First-principles data

When a silicon dangling bond with two silicon back bonds and one oxygen back bond near the interface of lanthanum-doped HfO2 on SiO2/Si(001) (0.5 Å into the Si from interface 1, the upper (001) face of Si against SiO2, total charge +1, reaction: Si-H → bare Si + H in a nearby bond) is calculated with HISS (remark: one path at one site in one model; the same calculation in HSE06 missed its lab check), the energy of the transition state relative to the neutral passivated site alone and a hole at the valence edge of Si is 2.52 eV and the energy of the final state relative to the neutral passivated site alone and a hole at the valence edge of Si is 1.84 eV.